{"formula": "H/Si(110) at a coverage of one H on every top-layer Si atom", "case": "etch step (*Si)(*SiH)2Si(OH) + H2O(g) → (*Si)(*SiH)Si(OH)2 + *SiH2 (H2O breaking the Si-Si chain bond), 1.25 nm² supercell", "xc": "r2SCAN+rVV10", "change in outward dipole moment per cell from the initial surface to the transition state [e Å]": 0.18, "charge q on the reacting O at the TS geometry by Hirshfeld partitioning [e]": -0.25, "charge q on the reacting H at the TS geometry by Hirshfeld partitioning [e]": 0.02, "Δμ_⊥ per cell (initial surface → adsorbed products, outward positive) [e Å]": 0.02}